Calculated properties

Crystal, Space group, Case, Functional, Remark, Substitution energy E_sub [eV]
kesterite Cu2ZnSnSe4, I-4, "Te substituting for Cu (site 1 of 2), 1 in 8", SevenNet-l3i5 (machine-learned potential), -, 1.55
Ga8P3As5, No. 8, "Se at the P position (site 3 of 3), 1 in 6", DFT-r2SCAN, doubtful, 0.75
WAs2, No. 12, "Cl at the As position (8-fold site), 1 in 24", vdW-DF-cx, doubtful: it includes the strain energy of another functional's geometry, 0.89
Cu4Zn5, No. 139, "Hg at the Zn position (next to 6 Cu and 6 Zn), 1 in 15", DFT (LDA), doubtful: it includes the strain energy of another functional's geometry, 0.28
Zr2NiSi2, No. 12, "Ge at the Si position (4-fold site), 1 in 12", r2SCAN+rVV10, -, 0.35
Ruddlesden–Popper Ca3Mn2O7, No. 36, "Cr at the Mn position, 1 in 8", DFT-PBEsol, not the ground state, -0.33
RuNi3Si8, No. 69, "Ga at the Si position, 1 in 16", DFT-r2SCAN, -, 0.19
Ta3Zn2N, No. 213, "P at the N position, 1 in 4", PET-OMAD-S (machine-learned potential), -, 2.37
CaIrO3, No. 182, "vanadium at the Ir position, 1 in 6", DFT-r2SCAN, doubtful, -5.99
YbOBr, No. 129, "I at the Br position, 1 in 8", rVV10, -, 0.48
L12 TaRh3, -, "In at the Ta position, 1 in 8", DFT-HSE06, doubtful, 1.63
Y4Sb3Bi, No. 221, "As at the Bi position, 1 in 4", DFT-PBEsol, -, -1.16
Mg2AgInS4, I-42m, "Sb substituting for Mg, 1 in 10", r2SCAN+rVV10, -, 5.21
Ga6AlAs4Sb3, No. 1, "Sn at the As position (site 2 of 4), 1 in 8", SevenNet-0+D3(BJ) (machine-learned potential), -, 0.83
AlTaC2, P3m1, "Ga substituting for Al, 1 in 9", DFT-r2SCAN, -, 1.57
RbScTe2, No. 160, "S at the Te position (site 2 of 2), 1 in 14", DFT-r2SCAN, -, -0.71
Hf4Zr3Ti, Pmn21, "Sc substituting for Zr (site 1 of 2), 1 in 12", DFT-r2SCAN, -, -0.07
SrAl3Si, No. 107, "Zn at the Si position, 1 in 5", DFT-HSE06, -, -0.35
SiBi4Te7, P-3m1, "Pb substituting for Bi (site 1 of 2), 1 in 16", optB86b-vdW, doubtful: it includes the strain energy of another functional's geometry, 0.03
MgTi3C, No. 221, "In at the Mg position, 1 in 8", PET-OMAD-S (machine-learned potential), -, -1.25
MgPt2, No. 141, "Pb at the Mg position, 1 in 8", DFT-HSE06, doubtful, 1.68
LaSbO4, No. 15, "Bi at the La position, 1 in 8", SevenNet-l3i5 (machine-learned potential), -, 6.02
Ca2Ga2O5, No. 46, "S at the O position (6-fold site), 1 in 20", DFT-r2SCAN, -, 4.11
Sc3Ru2Ni, No. 123, "Fe at the Ni position, 1 in 4", MACE-MPA-0 (machine-learned potential), -, 1.23
Sn3Ge13, Cm, "Sb substituting for Sn (site 1 of 3), 1 in 6", DFT-HSE06, doubtful: it includes the strain energy of another functional's geometry, 0.37
NiSi2, I4/mmm, "Co substituting for Ni, under -0.75% of biaxial strain in the (001) plane, 1 in 8", WC, doubtful: it includes the strain energy of another functional's geometry, -0.73
Nb2PtSi2, No. 127, "Au at the Pt position, 1 in 6", optPBE-vdW, doubtful: it includes the strain energy of another functional's geometry, 1.57
Ba2ZrSnO6, No. 139, "S at the O position, 1 in 18", SevenNet-0 (machine-learned potential), -, 3.31
MgCd2Hg2Te5, No. 22, "Se at the Te position (next to 4 Hg), 1 in 15", DFT-HSE06, -, -0.01
Cu3Sn, No. 194, "Ru at the Cu position, 1 in 18", DFT-HSE06, doubtful, 0.45
Ga7AlAs8, No. 42, "Zn at the Ga position (site 2 of 3), 1 in 14", BEEF-vdW, doubtful: it includes the strain energy of another functional's geometry, 0.60
Nb3Al2C, No. 213, "Co at the Nb position, 1 in 12", DFT-PBEsol, -, 1.59